Simulation summary

At the QSGW level, perovskite potassium tantalate (+2.4% [001] uniaxial strain) shows a theoretical energy gap of 4.50 eV. Measurements on KTaO3 (Pm-3m) find a band gap of 3.6 eV (n-type).
At the SG4 level, ZrNb3Pd4Ga4 (Cm, No. 8) (remark: doubtful: it includes the strain energy of another functional's geometry) shows a formation energy referenced to the I4mm phases of NbPdGa and ZrPdGa of 4.225 meV per atom.